DFT results

A random alloy of YTi0.375V0.625O3 (space group Pnma, #62) was studied in HSE06 hybrid DFT, where its calculated electronic band gap equals 1.01 eV. The (010) surface of α-Mg2P2O7 (space group P21/c) (ending in Mg over Mg and 2 O, from the bulk band edges) was studied in HSE06 hybrid DFT, where its ionization energy equals 7.56 eV. Within r2SCAN meta-GGA, the (121) surface of Y2ZnS4 (space group Pnma) (ending in half a plane of S over S, half a plane of S and S) is found to have an occupied surface-state energy relative to the VBM of 0.55 eV and a directionally averaged tensile surface stress of 0.2 N/m. VCoP (0 0 1) (space group Pnma, #62) (terminated by V over P) was studied in r2SCAN meta-GGA, where its m_loc of the uppermost V sites equals 1.88 μ_B. Within HSE06 hybrid DFT, F on O's site in Rh2O3 (space group Pbcn) (site 4c at 0 0.55 0.25) is found to have a (+1/0) defect level above the top of the valence band of 1.98 eV and a (+1/0) defect level below the bottom of the conduction band of 0.56 eV. The H_i defect in brannerite-type zinc metavanadate was studied in r2SCAN with HSE06 band edges, where its number of unpaired electrons in the +1 charge state equals 0.00 and its number of unpaired electrons in the 0 charge state equals 1. Within HSE06 hybrid DFT, stannite-type Cu2FeGeSe4 (1 0 1) (terminated by half a layer of Ge over Se, from the bulk band edges) is found to have an ionization energy of 5.87 eV. Li on Zn's site in ZnIn2Se2S2 (space group P1) was studied in DD-RSH-CAM (remark: further charges may be stable), where its (+1/0) defect level above the top of the valence band equals 0.35 eV, its (+1/0) defect level below the bottom of the conduction band equals 2.27 eV, its (0/−1) defect level above the top of the valence band equals 0.47 eV and its (0/−1) defect level below the bottom of the conduction band equals 2.15 eV. Within r2SCAN meta-GGA, a self-trapped electron in triclinic CaGe2O5 (remark: no self-trapped carrier was found) is found to have a self-trapping energy of 0.00 eV. Within r2SCAN meta-GGA, LaCuMgFeO6 (space group Pc) is found to have an E_f of -2.09 eV/atom. Within r2SCAN with HSE06 band edges, the H_i defect in Zn2SeS (space group R3m, #160) is found to have a (+1/−1) defect level above the top of the valence band of 1.66 eV and a (+1/−1) defect level below the bottom of the conduction band of 0.95 eV. Within r2SCAN with HSE06 band edges, the Mg_Na defect in Rb2Na3ReO6 (space group C2/m, #12) (Wyckoff site 4h, x = 0, y = 0.17, z = 0.5) (remark: further charges may be stable) is found to have an E_ZPL (hole capture, initial charge 0) of 2.51 eV, a lattice relaxation energy for hole capture by the 0 charge state of 0.87 eV, a mean phonon energy of the q → q + 1 hole-capture transition with q = 0 of 70 meV, a lower limit of the Huang-Rhys parameter for hole capture at q = 0 of 12.3, a classical barrier ΔEb for non-radiative hole capture in the 0 charge state of 0.78 eV and a free-to-bound emission peak (radiative hole capture, initial q = 0) of 1.65 eV. The N_O–H_i complex in rutile stannic oxide (space group P42/mnm, #136) was studied in HSE06 hybrid DFT, where its metastable (+4/+3) defect level above the top of the valence band equals 0.48 eV, its metastable (+4/+3) defect level below the bottom of the conduction band equals 2.36 eV, its metastable (+3/+2) defect level above the top of the valence band equals 0.24 eV and its metastable (+3/+2) defect level below the bottom of the conduction band equals 2.60 eV. Ba(NO3)Cl (1 0 0) (space group Pnma, #62) (terminated by Ba over O) was studied in r2SCAN meta-GGA, where its occupied surface-state energy relative to the VBM equals 0.33 eV and its directionally averaged tensile surface stress equals 0.4 N/m. Within r2SCAN+rVV10, Nb5Se2 (0 0 1) (space group I4/mmm, #139) (terminated by Se over Nb) is found to have a vacuum work function of 4.14 eV. Within r2SCAN meta-GGA, a random alloy of Ga0.9Sc0.1TaO4 (space group P2/c, #13) is found to have an E_f of -2.76 eV/atom. GdMoO4 (1 1 0) (space group I41/amd, #141) (terminated by half a layer of O over half a layer of GdMo, half a layer of O and 2 O, from the bulk band edges) was studied in r2SCAN+U, where its ionization energy equals 5.12 eV. Within r2SCAN meta-GGA, calcium oxalate (3 0 1) (space group Pmna, #53) (terminated by CaCO2 over CO2) is found to have a surface formation energy of 0.71 J/m2. Within r2SCAN+rVV10 with HSE06 band edges, the As_Se defect in bismuth diselenide (space group C2/m, #12) (most favourable growth environment for this defect, position 4i, (x, y, z) = (0.42, 0, 0.04)) (remark: further charges may be stable) is found to have an E_form (EF at midgap) of 0.96 eV. The P_Ge–F_i complex in diamond-cubic germanium was studied in HSE06 hybrid DFT, where its complex binding energy (isolated defects minus complex) for (P_Ge–F_i)^× formed from P_Ge^• + F_i′ equals 0.42 eV. The V_Si defect in BaSi6N8 (space group Imm2, #44) (crystallographic site 4d, (x, y, z) = (0, 0.37, 0.48)) was studied in r2SCAN with HSE06 band edges, where its zero-phonon line (ZPL) for electron capture at q = -1 equals 2.59 eV, its reorganisation energy λ for electron capture by a centre of charge -1 equals 0.75 eV, its average vibrational quantum for electron capture by a centre of charge -1 equals 89 meV, its lower bound on the HR factor for electron capture at charge -1 equals 8.4, its classical electron capture barrier for charge state -1 equals 1.13 eV and its luminescence band maximum for radiative capture of an electron by the defect with charge -1 equals 1.84 eV. Within r2SCAN meta-GGA, the neutral V_Sc defect in thortveitite (scandium disilicate) (Sc-rich) is found to have an unrelaxed E_form of 16.75 eV and a ΔM_tot of 3 μ_B. Within r2SCAN+U, a random alloy of MgV1.25Al0.75O4 (space group I41/a) is found to have a mean atomic volume of 10.2 Å³ per atom. A random alloy of Gd1.75Bi0.25Sn2O7 (space group Fd-3m, #227) was studied in r2SCAN meta-GGA, where its E_f equals -2.65 eV/atom.